Simulation summary

With DFT-r2SCAN, we obtain for Li2Mg2RhPdZn2 [P-4m2] a magnitude of CQ(Zn) of 5.33 MHz and a max. NQR freq. (Zn) of 1.44 MHz. Calculations on Rb2Na2ZrTe4 [C222] with r2SCAN+rVV10 yield a magnitude of CQ(Zr) of 9.34 MHz, a max. NQR freq. (Zr) of 2.79 MHz, an electric field gradient Vzz at Te of -3.48 ×10²¹ V/m² and a ηQ(Te) of 0.87.